[HSE06-D3(BJ)//r2SCAN+rVV10] β-Si₃N₄(0001) with a mixed termination of 6.0 NH₂ nm⁻² and 6.0 NH nm⁻², etch step (*N)2(*NH)GeF + HF(g) + H2O(g) → (*N)2GeF2···*NH2 + H2O(g) (HF adding across the Ge-N back bond (to *NH), with H2O as the proton's relay; Ge in place of the reacting Si atom), lateral cell size: 1.50 nm² (remark: r2SCAN+rVV10 missed its lab check on barriers): E(TS) − E(adsorbed reactants) = 1.22 eV, energy of the transition state with respect to the infinitely separated reactants = 0.04 eV, activation energy of the reverse reaction starting from the adsorbed products = 0.62 eV, largest forward energy span between any two states of the reaction profile, including desorption = 1.22 eV
[rev-vdW-DF2//r2SCAN+rVV10] a-HfO₂ (6.7 OH/nm²), reaction C4H9S* + H2 → BuSH + H* at a full inhibitor layer of butanethiol (bound by BuSH + OH* → C4H9S* + H2O; 3.3 per nm²), 1.19 nm² periodic slab model (remark: r2SCAN+rVV10 missed its lab check on layers' densities and losses; one patch of a glass that a learned potential made): ETS − EIS, with the adsorbed state as initial state (IS) = 1.85 eV, energy of the transition state with respect to the separated reactants = 1.82 eV, E(adsorbed products) − E(separated reactants) = 1.66 eV, overall energy change of reaction from isolated reactants to isolated products = 2.15 eV, energy required to desorb the gaseous product = 0.48 eV
[HSE06-D3(BJ)//r2SCAN+rVV10] fluorinated (111) surface of cubic bixbyite In₂O₃, 3.4 F atoms/nm², ligand transfer F* + Al(CH3)3 → CH3* + AlF(CH3)2, which hands CH3 to a top In atom (originally bonded to 3 O and 3 F), in-plane supercell area: 1.78 nm2 (remark: r2SCAN+rVV10 missed its lab check on barriers; a higher saddle may lie on the way): forward activation barrier starting from the adsorbed reactant = 1.15 eV, ETS − E_separated reactants = -0.66 eV, activation energy of the reverse reaction, measured from the adsorbed products = 2.10 eV, effective activation energy Ea,eff (largest uphill climb from any state to a later one, desorption included) = 2.57 eV
[RPBE//r2SCAN+rVV10] clean Si(001)-2×1 at an in-plane strain of +1.5%, reaction Te (adatom) + Si (top layer) → Te (top layer) + Si (adatom) (an adatom's exchange into the top layer), 2.44 nm² simulation cell (remark: not checked against measurements; a bare dimer is flat rather than buckled in some state; a lower path may exist; a structure isn't fully relaxed; on this stretched face a flat dimer may be lower): activation barrier = 2.28 eV, reverse reaction barrier = 1.40 eV
[rev-vdW-DF2//r2SCAN+rVV10] bare Cu(111), reaction SiMe3(NHSiMe3) → SiMe3* + NHSiMe3* (SiMe3(NHSiMe3) = hexamethyldisilazane), 0.88 nm² cell (remark: r2SCAN+rVV10 missed its lab check on barriers; crowded by its periodic images): ETS − EIS, with the adsorbed state as initial state (IS) = 1.68 eV, energy of the transition state with respect to the separated reactants = 1.05 eV
[r2SCAN+rVV10] AlN(0001) with adsorbed H, reaction GaH(g) + H* → GaH2* (insertion in a surface bond) at a surface Al atom, H-covered to 0.75 monolayer, 1.00 nm² periodic surface cell (remark: not checked against measurements): surface reaction barrier from the adsorbed reactant, E_act = 1.30 eV, ETS − E(separated reactants) = -1.65 eV, reverse reaction barrier = 1.30 eV
[optB88-vdW//r2SCAN+rVV10] pristine W(110), reaction C4H12NSi* + H2O → C4H13NOSi + H* at a full inhibitor layer of bis(dimethylamino)dimethylsilane (bound by SiMe2(NMe2)2 → SiC4H12N* + C2H6N*; 1.3 per nm²), 1.48 nm² periodic slab model (remark: r2SCAN+rVV10 missed its lab check on layers' densities and losses): ETS − EIS, with the adsorbed state as initial state (IS) = 0.27 eV, energy of the transition state with respect to the separated reactants = 0.07 eV, highest barrier measured from an on-path minimum = 0.61 eV, E(adsorbed products) − E(separated reactants) = -0.84 eV, overall energy change of reaction from isolated reactants to isolated products = 0.45 eV, energy required to desorb the gaseous product = 1.29 eV
[RPBE//r2SCAN+rVV10] Si₀.₅Ge₀.₅(100)-(2×1) slab with every dimer atom bonded to a single Cl, etch step (*Ge)(*Si)SiCl2 → the surface without it + SiCl2(g) (SiCl2 leaving; once the site has reacted with 1 HCl), in-plane supercell area: 1.22 nm2 (remark: r2SCAN+rVV10 missed its lab check on barriers; a lower path may exist; includes the strain of a crowded layer; one random arrangement of the alloy; the saddle may be that of another motion): activation barrier = 1.46 eV, effective activation energy Ea,eff (largest uphill climb from any state to a later one, desorption included) = 1.46 eV
[optB88-vdW//r2SCAN+rVV10] methylated amorphous SiO2 (a model of SiOCH), with 2.8 Si-CH3 and 1.4 OH per nm², reaction O-H* + SiH3(nBu) → O-SiH2(nBu)* + H2 (SiH3(nBu) = butylsilane), 1.45 nm² cell (remark: r2SCAN+rVV10 missed its lab check on barriers; one patch of a glass that a learned potential made; the slab may have a lower form): ETS − EIS, with the adsorbed state as initial state (IS) = 1.64 eV, energy of the transition state with respect to the separated reactants = 0.81 eV
[HSE06-D3(BJ)//r2SCAN+rVV10] otherwise H-terminated Si(001)-(2×1) with nonrebonded SB steps, reaction B2H6(g) → BH3* + BH3(g) (dissociative adsorption) at two neighbouring atoms of a step's edge (bare Si and bare Si), 4.73 nm² simulation cell (remark: r2SCAN+rVV10 missed its lab check on barriers; a spin crossing wasn't calculated; no saddle was found): surface reaction barrier from the adsorbed reactant, E_act = 1.33 eV, maximum uphill energy along the full pathway through desorption, from any state to any later one = 1.33 eV
[r2SCAN+rVV10] 4H-SiC(0001), with one OH on each top Si atom, reaction O-H* + MoO2Cl2 → O-MoOCl2(OH)*, 0.98 nm² cell (remark: this method missed its lab check on barriers; a higher saddle may lie on the way; a lower path may exist; an unconfirmed saddle; on the hexagonally stacked one of this polytype's two terraces): ETS − EIS, with the adsorbed state as initial state (IS) = 1.54 eV, energy of the transition state with respect to the separated reactants = 1.10 eV
[r2SCAN on r2SCAN+rVV10 geometries] Al₂O₃ in the amorphous state, reaction Al-O + H2S → Al-SH + H-O of one molecule with one Al-O bond, representative scissile bond of 1.75 Å, attacked Al center 4-fold coordinated by O, departing O 3-fold by Al, angled 123° and 132° from that bond (remark: barely checked against measurements; a learned potential made the glass; other bonds change too; probably about 0.2 eV too low, to judge by coupled cluster on molecules; the search is unsure in glasses with a metal; includes the molecule's move from another atom, where it may react more easily; the attacked bond doesn't fully break): activation energy relative to the molecule's lowest-energy state next to the bond = 1.89 eV
[rev-vdW-DF2//r2SCAN+rVV10] amorphous Si₂N₂O substrate exposing 1.7 NH₂, 3.4 OH and 3.4 NH sites per square nanometer, reaction O-H* + GeCl4 → O-GeCl3* + HCl, 1.18 nm² periodic slab model (remark: r2SCAN+rVV10 missed its lab check on barriers; includes a surface proton's move; its edge-sharing tetrahedra may be unusually reactive; one patch of a glass that a learned potential made; the slab has a lower form): ETS − EIS, with the adsorbed state as initial state (IS) = 0.72 eV
[r2SCAN+rVV10] pristine Mo(110), reaction Mo(PhEt)2 → C16H19Mo* + H* (by C-H scission; Mo(PhEt)2 = bis(ethylbenzene)molybdenum) at a full inhibitor layer of pyridine (bound by pyridine → C5H4N* + ½ H2; 4.6 per nm²), 1.54 nm² periodic slab model (remark: not checked against measurements): ETS − EIS, with the adsorbed state as initial state (IS) = 2.04 eV
[r2SCAN+rVV10] bare TiN(100), reaction WF6 → WF5* + F* at a full inhibitor layer of acetic acid (bound by AcOH → C2H3O2* + ½ H2; 5.6 per nm²), 1.78 nm² cell (remark: not checked against measurements; from a constrained structure, not a true saddle; its electronic state is in doubt; other bonds change too; the adsorbed precursor is ionized, so this holds only at about one per cell; the inhibitors move aside, over an unknown barrier): ETS − EIS, with the adsorbed state as initial state (IS) = 0.72 eV
[r2SCAN+rVV10] amorphous TiO2 with 4.1 OH per nm², reaction O-[C4H12NSi]* + MoCl5 → O-MoCl4* + [C4H12NSi]Cl* at a full inhibitor layer of bis(dimethylamino)dimethylsilane (bound by SiMe2(NMe2)2 + H* → SiC4H12N* + C2H7N; 2.0 per nm²), 1.46 nm² cell (remark: not checked against measurements; one patch of a glass that a learned potential made; the adsorbed precursor is ionized, so this holds only at about one per cell): ETS − EIS, with the adsorbed state as initial state (IS) = 0.98 eV
[optB88-vdW//r2SCAN+rVV10] amorphous WO₃ with an OH density of 4.1 nm⁻², as a model of native W oxide, reaction O-H* + MoOCl4 → O-MoCl4(OH)*, 1.46 nm² periodic slab model (remark: r2SCAN+rVV10 missed its lab check on barriers; one patch of a glass that a learned potential made; other bonds change too; the saddle may be that of another motion): ETS − EIS, with the adsorbed state as initial state (IS) = 0.93 eV, energy of the transition state with respect to the separated reactants = -0.09 eV
[r2SCAN+rVV10] bare Ru(0001), reaction toluidine → C7H8N* + H* (by N-H scission; toluidine = p-toluidine), 1.01 nm² cell (remark: this method missed its lab check on barriers): ETS − EIS, with the adsorbed state as initial state (IS) = 0.96 eV, energy of the transition state with respect to the separated reactants = -2.65 eV
[HSE06-D3(BJ)//r2SCAN+rVV10] Cu₂O(100) with a bridging OH density of 5.6 nm⁻², as a model of the native oxide on Cu, reaction Mo(cht)(CO)3 → Mo(cht)(CO)2* + CO (Mo(cht)(CO)3 = tricarbonyl(cycloheptatriene)molybdenum), 1.43 nm² periodic slab model (remark: r2SCAN+rVV10 missed its lab check on barriers): ETS − EIS, with the adsorbed state as initial state (IS) = 1.59 eV, energy of the transition state with respect to the separated reactants = 0.52 eV
[ωB97M-V//r2SCAN+rVV10] H-passivated Ge(110), reaction GeH4(g) + H* → GeH3* + H2(g) (exchange with a surface group; the molecule's Ge atom gives one of its own H atoms to the leaving group, and takes the surface's) at a surface Ge atom, 1.36 nm² simulation cell (remark: not checked against measurements; the saddle covers only part of the step): surface reaction barrier from the adsorbed reactant, E_act = 2.24 eV, ETS − E(separated reactants) = 2.06 eV, reverse reaction barrier relative to the adsorbed product state = 2.45 eV, maximum uphill energy along the full pathway through desorption, from any state to any later one = 2.24 eV
[HSE06-D3(BJ)//r2SCAN+rVV10] Ge(001)-(2×1), bare except at the reaction site, reaction SiH2* → SiH* + H* (decomposition of an adsorbed fragment; the group's H moves to a surface Ge atom that is two bonds from its site) bridging the two atoms of one dimer (Ge and Sn), 2.56 nm² simulation cell (remark: r2SCAN+rVV10 missed its lab check on barriers; the surface rearranged as it relaxed): activation barrier relative to the start of the reaction pathway = 1.26 eV, reverse reaction barrier = 0.77 eV, energetic span of the reaction path (largest rise from any state to a later one) = 1.30 eV